Calculated properties

ωB97X-D3(BJ) gives gaseous Pt(OH)(acac)⁺ (doublet, cation of: (acetylacetonato)(hydroxo)platinum) a Pt Hirshfeld charge of 0.73 e, a Hirshfeld partial charge of the OH fragment of -0.01 e, a Hirshfeld charge on the acac ligand of 0.28 e, a net Hirshfeld spin population at the Pt site of 0.51, a Hirshfeld N_α − N_β for the hydroxo ligand of 0.39 and a Hirshfeld α−β spin population on acac of 0.09.